Simulation summary

Al₆Mo₂Sc₇Ti (C2, #5) by HSE06 hybrid DFT → alloy formation enthalpy from the I4/mmm parent compounds Sc₄MoAl₃ and Ti₄MoAl₃ -8.595 meV per atom